| formula | case | method | remark | result |
|---|---|---|---|---|
| gas-phase reaction cyclo[CH2CH2CH2CH2CH2CH2] → cyclo[CH2CH2CH2CH2CHCH] + H2 | - | ωB97M-V | this method missed its lab check on main-group barriers | activation enthalpy at 298 K (one step) 499.3 kJ/mol; activation entropy at 298 K and 1 bar (one step) 22 J/(mol K) |
| first transition state in the aqueous cleavage of the Ge-H bond of Ge(GeH3)2(OH)-H (a cluster model of germanium) by OH⁻ | 3 further explicit waters, etchant at 1 mol/L, associative path; at this point: Ge-O forms and H transfer | ωB97M-V/SMD//B3LYP-D4 | - | Ge-H Wiberg bond order (bond to the leaving group) 0.94; intrinsic atomic orbital charge on the central Ge 0.57 e; intrinsic atomic orbital charge on the leaving H -0.09 e; Ge-O Wiberg bond order (forming bond) 0.12 |
| gas-phase proton-transfer reaction WCl6 + N2H4 → W(NH2NH)Cl5 + HCl | - | PBE0-D3(BJ)//ωB97X-D3(BJ) | the same calculation in ωB97M-V missed its lab check on activation energies | activation enthalpy at 298 K (from separated reactants, singlet path) 37.3 kJ/mol |
| reaction AlH2(Cp)* → AlH2* + (Cp)* on Al-terminated γ-TiAl(110) | - | harmonic transition-state theory on r2SCAN+rVV10//rev-vdW-DF2 | the same calculation in rev-vdW-DF2 missed its lab check on barriers; a bond is so stretched that an adsorbate may be little more than its pieces; the slab's lower magnetic state isn't used | log10 of the forward rate constant in s⁻¹ (200 °C) 4.3; log10 of the forward rate constant in s⁻¹ (300 °C) 5.8; log10 of the forward rate constant in s⁻¹ (400 °C) 6.8 |
| reaction chain-C6* → CCCCC* + C* on Ru/Si-terminated CsCl-type RuSi(110) | chain-C6: a chain of bare carbon atoms | optB88-vdW//rev-vdW-DF2 | not checked against measurements | reaction energy (each species adsorbed separately) 0.70 eV |
| the reaction SiBr* → Br* + Si* on Si-terminated tetragonal MoSi2(112) | - | harmonic transition-state theory on optB88-vdW//rev-vdW-DF2 | the same calculation in rev-vdW-DF2 missed its lab check on barriers | log10 of the backward rate constant in s⁻¹ (300 °C, per site at unit coverages) 5.4 |
| SiI* + H* → HI* + Si* on CoSi2 (111), Si-terminated surface | - | rev-vdW-DF2 | not checked against measurements | reaction energy (each species adsorbed separately) 1.32 eV |
| pristine RuAl(110) | surface Ru atom (bonded to 6 Al and 4 Ru, and to C and Al of the adsorbate; 0.2 Å above the adsorbate-free surface's top heavy atom) beside reacted AlHMe2 (split into C2H6Al (on Ru) and H (on Ru)), surface concentration Γ = 1.00 nm⁻² | r2SCAN+rVV10 | other products may be lower | shortest bond length Ru-Al 2.58 Å; longest bond length Ru-Al 2.73 Å; shortest bond length Ru-Ru 2.97 Å; longest bond length Ru-Ru 3.10 Å; bond length Ru-C (to the adsorbate) 2.31 Å; bond length Ru-Al (to the adsorbate) 2.45 Å |
| amorphous oxide with a metal composition of In:Ga:Zn = 4:1:1 | H atom (of a hydroxyl; nearest O at 0.978 and 1.96 Å; its O has In at 2.13 Å (which has 5 O), In at 2.25 Å (6 O), In at 2.53 Å (6 O)) at interstitial H (charge +1; as a hydroxyl; nearest metals In at 2.4 Å, In at 2.6 Å, In at 2.7 Å, Zn at 2.7 Å and In at 3.1 Å) | r2SCAN | such values missed their lab check, which had only other elements; a learned potential made the glass | quadrupole coupling C_Q of ²H 0.259 MHz; field-gradient asymmetry η 0.04 |
| gas-phase proton-transfer reaction TaF5 + CH3OH → Ta(CH3O)F4 + HF | - | r2SCAN-D4//ωB97X-D3(BJ) | the same calculation in ωB97M-V missed its lab check on transition metals' reaction enthalpies | reaction enthalpy at 298 K 11.8 kJ/mol |
| gaseous CoHCp | - | ωB97X-D3(BJ) | - | dipole moment 1.93 D |
| gaseous GeH(OH)3 | name: trihydroxygermane | ωB97M-V without VV10//ωB97X-D3(BJ) | not checked against measurements | mean static electronic polarizability 6.31 Å³ |